DFT results

HSE06 ΔSCF on r2SCAN geometries gives a Li interstitial defect next to C at the O position in quartz (silicon(IV) oxide) (space group P3221, trigonal) (charge -1, atom: C with 3 Si at 1.75 to 1.77 Å, part of the defect) (remark: such values missed their lab check) a C 1s core-level binding energy shift relative to substitutional C on the Si site in charge state 0 of -11.66 eV.
r2SCAN ΔSCF on HSE06 geometries gives a C atom (bonded to 2 H at 1.08 to 1.10 Å and 2 Si at 1.95 to 1.98 Å; bonded to the added H; 0.7 Å into the amorphous SiO2 from the interface at the Si face (0001) of 4H-SiC) at interstitial H (charge +1; 1.1 Å into the amorphous SiO2 from the interface at the Si face (0001) of 4H-SiC) in a stack of SiO2 on the polar faces of 4H-SiC (remark: atoms' shifts narrowly missed their lab check; one small model of the interface) a change in the same atom's C 1s binding energy on introducing the defect of 0.54 eV.
PBEsol ΔSCF on r2SCAN+rVV10 geometries predicts that a C atom (in C5HF6O2, which has no bond to the surface; bonded to O and 2 C; one of 2 alike) of reacted hexafluoroacetylacetone (enol) (split into C5HF6O2 (with no bond to the surface) and H (on N)) on a-Si3N4 with 4.3 NH2/nm² and 4.3 NH/nm² (areal coverage of 0.86 per square nanometer) (remark: not checked against measurements; one small patch, and a learned potential made the glass; the surface is metastable, as it has a lower form; other products may be lower; less sure, as electrons probably drifted into a level that the hole pulls down) has a core-level C 1s binding-energy shift (relative to C bonded to O and 2 C in gaseous Hhfac, a mean over 2 such atoms) of -3.22 eV.
PBEsol ΔSCF on r2SCAN+rVV10 geometries gives a C atom (in C9H21O3Ti; bonded to H, O and 2 C; one of 3 alike) of the adsorbed product of the step O-H* + Ti(OiPr)4 → O-Ti(OiPr)3* + iPrOH on hydroxyl-terminated monoclinic HfO2 (-111) (terminal OH: 2.3 nm⁻², bridging OH: 2.3 nm⁻², H2O: 2.3 nm⁻²) (areal coverage of 0.76 per square nanometer) (remark: not checked against measurements; the product may have lower forms) a core-level C 1s binding-energy shift (relative to C bonded to H, O and 2 C in gaseous Ti(OiPr)4) of -0.73 eV.